{"compound": "anion dissociation (CCl₂BrI⁻ → CCl₂Br⁻ + I, gas phase)", "method": "ωB97M-V//ωB97X-D3(BJ)", "remark": "not checked against measurements", "fragmentation energy at 0 K [eV]": 1.22}
{"compound": "yttrium–scandium co-doped tetragonal Hf₀.₅Zr₀.₅O₂ (P42/nmc), on 3.12% and 3.12% of cation sites respectively, with 1.56% of O sites vacant as compensation", "system": "0 GPa, Hf₁₅Zr₁₅YScO₆₃ quasirandom supercell, single configuration", "method": "DFT (LDA)", "remark": "not checked against measurements", "orientationally averaged ε∞": 5.35}
{"compound": "cubic ZrN", "space_group": "Fm-3m, no. 225", "system": "randomly distributed C_N substitutional defects, c = 2.9/100 per lattice site, or 6% relative to N sites only", "method": "DFT-PBEsol", "typical nearest-neighbor distance d(C–C) [Å]": 4.86, "typical nearest-neighbor distance from C to N [Å]": 3.22, "typical nearest-neighbor distance from C to Zr [Å]": 2.27, "typical nearest-neighbor distance d(N–N) [Å]": 3.21, "typical nearest-neighbor distance from N to Zr [Å]": 2.27, "typical nearest-neighbor distance d(Zr–Zr) [Å]": 3.21}
{"compound": "amorphous In₂O₃", "system": "O atom (bonded to 4 In; to 3 In without the defect; 2.67 Å from the defect) at interstitial H (charge -1; as H on metal; nearest metals In at 2.0 Å, In at 2.0 Å, In at 2.6 Å, In at 2.8 Å and In at 3.4 Å)", "method": "DFT-r2SCAN", "remark": "such values missed their lab check; a learned potential made the glass; usually not the lowest form at this charge", "NQCC C_Q for ¹⁷O [MHz]": 1.92, "quadrupole asymmetry parameter η": 0.81}
{"compound": "gas-phase reaction AlH2(MeCp) → AlH2 + MeCp", "method": "a collision-limit estimate on ωB97M(2)//PBE0-D3(BJ) with Lindemann falloff", "remark": "not checked against measurements", "decadic logarithm of the maximum rate coefficient in s⁻¹ at 300 °C in 100 Pa of N₂": -11.9}
{"compound": "B on Sn's site in free-standing monolayer 1T-SnS2", "method": "r2SCAN+rVV10 with spin–orbit coupling", "remark": "the same atoms are lower as another defect; such values missed their lab check", "(+/2+) charge transition level above the VBM [eV]": -0.15, "(+/2+) charge transition level below the CBM [eV]": 2.10, "ε(+2/+1) − E_vac [eV]": -7.26}
{"compound": "amorphous SiO₂ with 4.1 OH groups/nm²", "system": "C atom (in CF2; bonded to 2 F, and to O and Si of the surface) of reacted CF2 (inserted into a surface Si-O bond), adsorbate coverage of 0.69 per nm²", "method": "r2SCAN ΔSCF on r2SCAN+rVV10 geometries", "remark": "not checked against measurements; one small patch, and a learned potential made the glass; the surface is metastable, as it has a lower form; other products may be lower", "XPS chemical shift of C 1s vs. C bonded to 2 F in CF₂(g) [eV]": -2.08, "C 1s XPS shift due to initial-state effects, relative to C with 2 bonded F neighbors in CF₂ vapor [eV]": 0.28, "screening contribution to the C 1s binding energy shift with respect to C bound to 2 F atoms in gaseous CF₂ [eV]": -2.36}
{"compound": "rutile-type TiO₂–SiO₂ superlattice with (100) interfaces", "system": "period: 7 + 1 cation planes, stress: zero, space group: P2/m", "method": "r2SCAN+rVV10", "remark": "not checked against measurements", "average distance from Ti to its bonded neighbors [Å]": 1.947, "min. Ti bond length [Å]": 1.900, "ECoN(Ti)": 5.9, "largest titanium shift from the ideal position [Å]": 0.16, "average distance from Si to its bonded neighbors [Å]": 1.818, "min. Si bond length [Å]": 1.753}